Simulation summary

gaseous MoCl3(PMe3), name: trichloro(trimethylphosphine)molybdenum | ωB97M-V//ωB97X-D3(BJ) (remark: a ground state's spin is unsure) | energy of the relaxed cation relative to the cation at the neutral geometry -0.57 eV | ΔE for anion relaxation from the neutral equilibrium structure -1.05 eV